Computed values

We ran r²SCAN on a Ga atom (bonded to 4 O; 3.49 Å from the defect) at an O vacancy holding one H (charge +1; as H on metal; the missing O was bonded to 1 Ga and 3 Zn; nearest metals Zn at 1.8 Å, Zn at 1.9 Å, Zn at 2.6 Å, Ga at 3.0 Å and In at 3.4 Å) in non-crystalline InGaZnO₄ (remark: not checked against measurements; a learned potential made the glass; without the cell's charged background, about 0.2 eV higher per unit of positive charge; with the core hole its sign may differ) and found that its initial-state gallium 1s core-electron binding energy minus its mean value in the film without defects is -0.19 eV and its ΔEB(Ga 1s, initial state) with respect to the same site in the defect-free cell is -0.10 eV.
We ran r²SCAN on a Ga atom (neighbours O at 1.84, 1.92 and 1.97 Å; H at 1.52 Å; nearest metal Ga at 2.89 Å; 1.52 Å from the defect) at interstitial H (charge -1; as H on metal; nearest metals Ga at 1.5 Å, Ga at 2.3 Å, Ga at 3.0 Å, Ga at 3.4 Å and Ga at 3.5 Å) in non-crystalline Ga₂O₃ (remark: not checked against measurements; a learned potential made the glass; usually not the lowest form at this charge; includes a lasting rearrangement of the glass; without the cell's charged background, about 0.2 eV higher per unit of positive charge; with the core hole its sign may differ) and found that its initial-state gallium 1s core-electron binding energy minus its mean value in the film without defects is 0.01 eV and its ΔEB(Ga 1s, initial state) with respect to the same site in the defect-free cell is -0.45 eV.